DFT results

Hf at the Mo(110)/TiN(001) coincidence interface, interfacial solute density of one atom per 0.84 nm², 12:10 surface cells in coincidence at 26.2°, TiN side strained by -1.9% and -4.1% by DFT-PBEsol (remark: not checked against measurements; an idealized interface, with no sites tried inside the TiN) → lowest segregation energy, referenced to a substitutional site in bulk Mo (negative values favour segregation) -0.59 eV